Relaxed structures from a DFT study of N on O's site near the interface of amorphous Al2O3 on amorphous InGa3Zn2O8

They can include metastable forms and reference structures, such as a clean host or a free molecule. Learned potentials proposed many of the starting structures, and made any amorphous part.

A periodic cell (Al104Ga60In20NO315Zn40, charge +3, net moment 2 μB), relaxed in HSE06:
540
Lattice="11 11 0 -11 11 0 0 0 25.3497" pbc="T T T"
Ga -2.643 3.951 0.169
O 7.852 9.341 0.235
O -3.186 9.401 0.208
O 0.261 9.928 0.256
Ga -2.671 14.921 0.26
O 0.283 20.886 0.285
In 2.521 3.908 0.42
In 2.538 14.889 0.353
O -5.445 7.182 0.539
Zn -3.646 11.321 0.64
Zn 7.47 11.272 0.688
Zn -7.429 11.716 0.703
Zn 3.592 11.66 0.668
O 5.632 7.17 0.76
Ga -1.45 9.146 0.895
Ga 5.554 16.242 0.919
Ga -1.419 20.082 0.913
Ga 3.413 7.347 1.009
Ga -5.49 16.239 1.029
Ga 3.488 18.318 0.952
O -2.085 5.507 1.112
O 3.653 5.483 1.13
O 3.696 16.443 1.09
O -2.063 16.495 1.107
In -0.055 6.209 1.202
O 1.485 7.73 1.183
O -5.25 14.222 1.235
O 5.826 14.19 1.161
In -0.018 17.205 1.221
O 1.55 18.713 1.15
O -2.002 2.876 1.533
Zn -0.059 2.89 1.624
O 2.983 13.304 1.633
O -1.986 13.865 1.604
Zn -0.042 13.909 1.629
O 0.34 1.002 1.713
O 3.283 10.079 1.718
O 0.348 12.021 1.723
O -8.052 13.325 1.726
O -7.715 10.18 1.823
Zn -9.529 9.642 1.877
Zn 1.42 9.725 1.862
O -2.049 10.577 2.125
O 8.986 10.514 2.163
O 6.296 11.348 2.248
O -4.769 11.441 2.247
O -1.151 7.843 2.283
O 0.733 15.512 2.318
O -1.132 18.794 2.311
O 0.693 4.509 2.355
Ga 6.078 13.116 2.592
O -4.994 5.564 2.745
Zn -2.729 6.497 2.687
O -7.031 7.805 2.73
Ga -5.007 13.187 2.699
Zn -2.718 17.388 2.746
O 3.906 7.789 2.803
O -5.076 16.509 2.881
O -3.795 8.06 3.039
Zn -2.322 3.786 3.142
Ga 10.319 11.373 3.101
Ga -0.757 11.454 3.099
O 7.254 7.956 3.191
Zn -2.249 14.644 3.308
Ga -5.384 7.313 3.401
Ga 5.594 7.295 3.42
Ga 3.866 9.848 3.425
In -3.733 10.06 3.438
Ga 2.842 13.051 3.417
Ga -7.132 9.952 3.523
In 7.321 9.973 3.497
Ga -8.202 13.049 3.514
O 0.353 9.904 3.556
O 0.402 20.84 3.585
O 4.667 13.593 3.805
Zn 4.765 15.626 3.847
O 0.866 6.757 3.945
Ga -0.33 8.156 3.909
O 7.339 13.532 3.866
O 0.942 17.768 3.861
Ga -0.31 19.094 3.947
O -6.398 13.626 3.967
O -3.749 13.557 3.98
Ga 1.25 15.859 4.043
Ga 1.169 4.833 4.099
O 2.965 11.385 4.094
Zn -6.242 15.686 4.137
O -2.28 5.315 4.213
Zn 2.802 18.155 4.24
O -0.959 1.774 4.291
Zn 2.724 7.143 4.342
O -8.106 11.41 4.269
O -1.05 12.901 4.272
O -2.323 16.243 4.307
O 5.428 9.619 4.371
O -5.561 9.753 4.436
O 1.755 13.971 4.539
O 1.694 2.969 4.623
O 3.093 16.237 4.586
O 2.996 5.226 4.803
O -2.447 10.751 4.939
O -7.978 8.897 5.008
O 2.926 8.939 5.009
Zn 1.619 10.42 5.012
O 8.601 10.672 5.017
Zn -9.414 10.232 5.112
Ga 8.308 12.54 5.114
O -5.774 7.184 5.234
Ga -2.774 12.574 5.227
O 5.069 7.1 5.252
Ga 5.434 13.491 5.518
O -1.054 8.148 5.569
O 5.896 15.281 5.574
Ga -5.662 13.487 5.7
O -0.871 19.145 5.663
Zn -0.207 2.791 5.84
O 0.398 4.69 5.83
Zn -0.313 13.973 5.848
O 0.512 15.767 5.781
Ga 4.563 8.789 5.945
O 6.6 12.158 5.95
O -5.191 15.278 5.877
Ga -6.333 8.84 6.001
In -3.173 4.944 6.053
O -4.458 12.192 6.123
In -3.159 15.991 6.21
O -2.273 2.867 6.445
Zn -0.343 6.418 6.42
In 2.427 14.925 6.449
O -2.265 13.883 6.524
Zn 4.848 16.811 6.517
In 2.329 4.026 6.583
O 0.649 10.502 6.619
Zn -0.144 17.469 6.628
In -2.052 9.595 6.655
O 4.026 13.445 6.712
Zn 4.754 5.939 6.8
In 9.215 9.645 6.79
O 4.535 10.396 6.943
O -9.914 10.459 6.901
O -7.119 13.423 6.908
O -6.57 10.484 7.041
O 1.218 7.261 7.191
O -4.059 9.205 7.161
Ga 6.283 10.857 7.218
O -1.918 5.862 7.327
O 7.207 9.294 7.329
Zn -8.653 11.877 7.306
Ga -4.77 10.892 7.426
O 1.009 13.556 7.412
O -1.726 16.751 7.43
O 1.078 2.458 7.485
Ga 0.789 8.945 7.592
Zn 1.653 11.74 7.632
O 1.383 18.23 7.577
O 3.508 16.126 7.68
O -4.638 5.792 7.785
O -6.707 8.041 7.806
O 4.33 8.001 7.781
O -4.569 17.045 7.782
O 3.255 5.279 7.997
O -2.196 11.253 8.036
Ga 1.06 19.947 7.993
O 9.25 11.36 8.139
O -0.894 9.001 8.428
Ga 4.483 12.932 8.404
In 8.178 13.178 8.395
In -2.813 13.228 8.532
O -0.739 19.9 8.498
Zn 2.585 7.128 8.567
O 6.197 12.196 8.563
Ga -7.047 9.756 8.741
Ga 3.913 9.79 8.652
O -4.816 12.275 8.736
Ga -6.477 13.094 8.685
Zn 2.892 17.669 8.714
In -4.797 7.766 8.758
In 6.319 7.946 8.819
O 2.116 9.324 8.817
O 3.206 11.697 8.843
Zn -2.063 5.156 9.062
O -7.708 11.822 9.076
Ga 0.536 2.679 9.249
Ga 0.541 13.728 9.221
Ga 5.703 15.752 9.206
Ga -4.963 15.956 9.248
Zn -1.806 16.146 9.23
O -8.766 9.448 9.32
O -3.463 15.032 9.316
O -1.19 3.268 9.359
O -3.64 3.894 9.493
O -1.147 14.21 9.547
O -5.411 9.712 9.614
O 0.348 11.827 9.568
O -6.274 14.639 9.566
O 5.488 9.732 9.653
Ga -1.317 10.914 9.69
O 4.584 14.271 9.651
O -3.146 7.422 9.905
Ga -1.411 7.958 9.863
Ga 9.729 11.059 9.935
O 1.716 14.972 9.882
O 1.647 3.99 9.963
Ga 3.348 4.83 10.021
O -6.022 6.24 10.014
O -3.085 18.384 9.998
Ga -1.366 19.006 9.979
O 4.968 6.253 10.078
O -0.832 6.263 10.171
O 0.347 1.07 10.317
Zn 1.925 10.982 10.304
O -0.732 17.332 10.419
O 2.118 6.782 10.549
Zn -8.791 11.08 10.547
Zn -4.536 11.241 10.545
Zn 6.329 11.295 10.528
O -2.629 12.044 10.511
O 8.219 12.091 10.472
O 2.37 17.922 10.803
Ga 3.159 14.299 10.851
O -1.107 9.484 10.956
O -1.105 20.556 11.024
In 0.619 5.315 11.209
In -2.337 3.011 11.31
O 2.958 9.734 11.26
In 0.897 16.414 11.302
O 2.444 12.703 11.458
Zn -3.284 6.539 11.661
In -1.738 13.652 11.679
Ga 2.247 8.182 11.846
Zn -2.876 17.407 11.823
Ga 4.312 17.403 11.752
O 3.651 4.911 11.911
Ga 4.698 6.455 11.948
O -8.031 9.981 11.921
N -8.566 12.79 11.859
O 5.296 12.037 12.015
O -0.35 3.373 12.06
O -5.443 11.781 12.11
O 0.054 14.619 12.128
O 3.567 15.631 12.051
Ga 2.259 19.331 12.098
O -2.805 4.803 12.202
O -2.706 15.5 12.165
Ga 0.462 1.693 12.365
O 6.326 6.988 12.445
O -5.022 7.067 12.367
Zn 3.696 11.076 12.472
O -7.715 12.991 12.7
Ga -1.101 9.127 12.814
O -0.662 12.075 12.798
Ga 1.122 12.521 12.804
O -2.541 7.967 12.942
O 0.631 8.202 12.893
O 3.611 7.575 12.96
O -2.318 18.987 13.013
Ga -1.015 20.377 12.972
Zn -6.529 10.33 13.08
O 10.299 11.442 13.053
O 3.497 18.396 13.123
O 0.676 19.407 13.122
O 0.53 5.505 13.247
O 7.951 13.314 13.22
Ga 6.165 12.928 13.349
Ga -4.752 12.834 13.385
O 0.792 16.685 13.388
O 2.007 11.016 13.48
Zn -6.896 15.006 13.529
Ga -4.269 8.183 13.622
Ga 6.923 8.291 13.623
O -2.906 13.12 13.636
O -4.98 14.636 13.594
O 5.945 14.741 13.73
Al -3.214 4.145 13.798
O 6.638 10.067 13.782
Al -3.14 15.076 13.819
Zn 4.081 15.202 13.821
Al 0.013 3.954 13.918
O -4.698 9.953 13.903
Al 0.219 15.1 13.923
O 0.975 2.467 13.975
O 1.414 13.775 14.048
Al 0.681 6.966 14.2
O -1.257 10.026 14.417
Al 0.778 18.11 14.375
Ga -1.542 11.948 14.565
O -1.43 15.081 14.639
O -1.578 3.914 14.681
O -3.49 5.651 14.811
Al 3.777 7.491 14.819
O -7.504 9.398 14.756
O 9.732 9.84 14.794
O -3.491 16.553 14.81
O 4.234 5.665 14.912
Ga 9.683 11.684 14.865
Al -7.196 7.586 14.97
O 2.11 6.753 15.132
O 5.839 7.587 15.093
O 3.433 9.301 15.076
Al 2.073 10.463 15.127
O -5.496 12.342 15.087
O 5.544 12.384 15.07
O 4.212 16.737 15.126
O -5.192 7.594 15.183
O 3.265 3.373 15.347
O -0.652 7.253 15.281
Al 6.495 10.867 15.302
Al -4.612 10.829 15.438
O 2.144 17.894 15.426
O 3.338 14.44 15.542
O -0.582 18.135 15.461
Al -5.122 16.749 15.6
Al 1.483 2.46 15.701
O 0.854 4.242 15.672
Al 2.571 5.084 15.731
Al -5.098 5.768 15.664
Al -8.658 10.234 15.701
Al -2.163 17.361 15.732
Al -2.198 6.478 15.759
Al 1.563 13.526 15.818
Al -0.977 8.984 15.914
O -2.971 11.328 15.902
O 8.058 11.492 15.883
O -8.669 11.936 15.936
O -0.451 12.901 15.859
O 0.9 15.302 15.856
Al 2.568 16.159 15.892
O 0.74 9.636 16.008
O 2.345 11.945 16.033
O -0.426 1.834 16.101
O -2.66 8.213 16.112
Al -6.228 13.683 16.092
Al 4.847 13.696 16.156
O -2.668 19.045 16.185
Al -0.958 19.779 16.159
O 0.821 20.471 16.173
Al -1.23 3.511 16.439
Al -1.201 14.507 16.401
O -5.181 15.078 16.438
O 5.82 9.77 16.497
O 5.877 15.117 16.51
O -5.262 9.75 16.643
Al 6.644 8.143 16.739
Al 4.144 9.336 16.712
Al -4.308 8.198 16.76
O 4.069 7.607 16.925
O -1.961 5.169 16.961
O -2.88 13.826 16.972
O -1.996 16.115 16.994
O -2.86 2.867 17.087
O -6.956 7.693 17.107
O -4.246 6.364 17.221
O -4.339 17.29 17.212
Al -3.636 4.427 17.417
Al -3.686 15.378 17.376
O 2.619 5.264 17.489
O -8.056 10.173 17.459
Al -2.967 12.159 17.484
Al 8.022 12.191 17.515
O 2.989 10.179 17.619
O -6.605 12.924 17.614
O 4.424 12.915 17.644
O 2.643 16.252 17.645
O 1.649 2.572 17.688
Al -6.593 9.286 17.679
Al 1.239 9.607 17.739
O 1.646 13.553 17.757
Al 2.792 12.005 17.891
Al -8.242 12.083 17.878
Al 1.167 20.546 17.918
Al 2.931 6.922 18.086
O -0.696 9.112 18.085
O -0.553 3.486 18.183
O 1.5 7.941 18.196
O -0.577 14.443 18.188
Al 2.886 17.898 18.177
O -0.733 20.056 18.157
Al 1.289 4.322 18.324
O 6.617 11.555 18.345
Al 1.252 15.301 18.349
Al 0.011 1.781 18.419
O -4.375 11.566 18.379
O -1.513 11.803 18.425
O 1.484 18.92 18.42
O -4.101 8.507 18.518
O 6.908 8.479 18.473
O -9.986 11.205 18.534
O 9.449 11.768 18.472
Al 0.041 12.778 18.503
O 0.233 5.735 18.574
O 1.016 11.192 18.561
O 0.189 16.704 18.605
Al -1.421 5.075 18.943
Al -0.136 7.445 18.935
Al -1.476 16.014 18.95
Al -3.703 17.769 18.939
Al -3.643 6.804 18.975
O -3.396 4.797 19.123
O -1.897 6.874 19.07
O -3.44 15.712 19.108
O -1.954 17.814 19.12
Al -0.209 18.367 19.051
Al -5.765 12.517 19.19
Al 5.232 12.521 19.203
Al -1.385 10.267 19.32
O -6.312 9.345 19.439
Al 6.454 10.001 19.393
Al 9.516 10.231 19.363
O 4.798 9.317 19.638
Al -4.486 9.984 19.578
O -7.528 11.89 19.592
O 3.545 6.747 19.714
O 3.495 11.921 19.652
O 3.594 17.754 19.78
O 1.987 4.225 20.029
O -4.921 6.424 20.149
O 6.028 6.387 20.114
O 6.084 13.868 20.119
O 1.968 15.239 20.076
O 0.567 1.903 20.166
O 8.038 10.04 20.234
O -2.856 10.21 20.24
O 0.588 12.885 20.219
O -4.965 13.823 20.185
O -8.835 9.758 20.538
Al 1.124 11.143 20.455
Al -9.944 11.18 20.457
Al -4.794 15.636 20.543
Al 6.252 15.659 20.535
Al -6.02 7.772 20.608
Al 4.979 7.791 20.618
O 2.226 9.736 20.6
O -5.314 11.372 20.614
O 5.788 11.423 20.625
O -1.123 4.708 20.661
O 0.282 7.51 20.655
Al -7.139 10.484 20.703
Al 3.9 10.463 20.668
O -1.123 15.686 20.685
Al 3.024 5.481 20.799
O -0.411 10.309 20.751
Al 3.051 16.454 20.828
O 0.217 18.455 20.761
O -0.466 21.309 20.755
Al 1.364 3.034 21.204
O -4.657 8.828 21.229
Al 1.42 13.997 21.234
O 4.44 4.576 21.393
O 4.471 15.536 21.364
Al 0.118 5.848 21.512
Al 1.811 8.148 21.522
Al 6.676 12.768 21.467
Al 1.795 19.16 21.517
O 6.319 8.56 21.592
Al -4.345 12.702 21.553
Al 0.161 16.766 21.576
O -7.294 8.336 21.804
O 1.872 6.227 21.895
O 3.669 8.131 21.871
Al 7.689 9.515 21.895
Al -3.283 9.69 21.888
O 1.938 17.28 21.914
O -3.706 4.834 22.025
O 8.353 13.297 21.964
O -2.674 13.378 21.95
Al -2.022 4.168 22.122
Al -2.089 15.21 22.099
O -3.755 15.872 22.051
O -9.935 11.42 22.249
O 2.795 13.407 22.232
O -8.268 13.457 22.232
O 1.106 11.422 22.255
O 0.461 3.959 22.366
O 0.575 14.996 22.385
O 4.011 10.893 22.488
O -7.051 10.975 22.497
Al -0.276 10.221 22.572
Al 4.243 14.327 22.63
Al -0.295 21.162 22.579
O -1.828 9.126 22.722
Al -6.808 14.366 22.658
O -1.806 20 22.697
O -1.119 6.073 22.75
O 7.201 11.051 22.845
O -3.909 11.165 22.759
O 5.723 13.391 22.833
O -5.334 13.414 22.867
O -1.116 16.917 22.851
O 0.891 8.842 23.024
Al 2.582 11.792 23.032
Al -8.484 11.853 23.045
O 0.924 19.846 23.024
O -5.86 6.505 23.138
Al -4.336 5.793 23.381
Al -6.717 7.963 23.421
O 5.056 6.373 23.479
Al -1.657 7.516 23.511
Al 4.273 7.894 23.483
Al 5.471 10.773 23.52
Al -5.568 10.886 23.503
Al 8.519 12.312 23.455
Al -4.378 16.753 23.461
Al -1.671 18.422 23.547
Al -2.265 12.729 23.563
O -1.677 3.784 23.917
O -3.349 7.167 23.945
O 10.023 11.435 23.867
O -0.933 11.578 23.875
O -1.666 14.585 23.913
Al 0.089 3.959 24.048
O -5.503 9.179 24.002
Al 0.097 15.003 24.042
O -3.347 18.089 24.029
O 5.46 9.114 24.142
O -6.926 14.45 24.424
O 4.134 14.468 24.383
O -8.018 8.028 24.597
O 2.949 8.034 24.645
O -8.849 11.545 24.702
O 2.163 11.551 24.686
Al 5.774 13.556 24.747
O -4.313 4.637 24.785
Al 1.116 8.415 24.772
O 7.582 12.885 24.847
Al -5.252 13.623 24.786
O -4.318 15.569 24.843
Al 1.144 19.393 24.764
O 5.199 11.822 24.917
O -3.438 12.966 24.884
O 0.567 2.582 25.04
O 0.951 5.14 25.012
O -0.679 7.742 24.973
Al -4.357 8.226 24.981
O -5.793 11.853 24.965
O 0.616 13.636 25.049
O 0.97 16.181 24.989
O -0.644 18.702 24.969
Al 6.645 8.159 25.067
Al 0.436 0.74 25.218
Al 0.459 11.783 25.208
